Calculated properties

formula & theory & remark & result \\
\hline
amorphous Y0.7Nd0.3O1.5 on monolayer WSe2 & r2SCAN with hybrid band edges & a learned potential made the glass; this method failed its lab check; 4f levels left out & electron barrier 2.738 eV; hole barrier 0.817 eV \\
AlGaN (81.25% Al)/In₀.₁₂₅Al₀.₃₇₅Ga₀.₅N, strained to GaN (0001) & HSE06 + SOC & - & electron barrier from the first layer into the second -0.963 eV; calculated first layer's gap 4.669 eV; calculated second layer's gap 3.254 eV \\
Ni(111)/ZnGa₂O₄(001) interface & r2SCAN+rVV10 with HSE06 band edges & - & electron barrier 1.17 eV \\
orthorhombic InGaN₂(010) [wurtzite (10-10)] covered by B1 CdO(100) & r2SCAN+rVV10 with HSE06 band edges & - & valence offset (film less substrate) -0.99 eV; conduction offset (film less substrate) -1.70 eV \\
InSe(0001) [P6₃/mmc] covered by cubic Y₂O₃(110) & r2SCAN+rVV10 with HSE06 band edges & - & valence offset (film less substrate) -0.60 eV; conduction offset (film less substrate) 3.95 eV \\
TiN(001) on NbSi2(0001) (C40 structure) & r2SCAN+rVV10 & - & work of separation 2.46 J/m²; work of adhesion (at most twice the metal's surface energy) 2.46 J/m²; spacing 2.38 Å \\
crystalline TiC deposited on amorphous HfO₂, with 7 O/nm² at the interface & r2SCAN with HSE06 band edges & a learned potential made the glass; doubtful & hole barrier 4.208 eV \\
Sc₃Nb deposited on amorphous ZrO₂ & r2SCAN with HSE06 band edges & a learned potential made the glass; doubtful & hole barrier 4.299 eV \\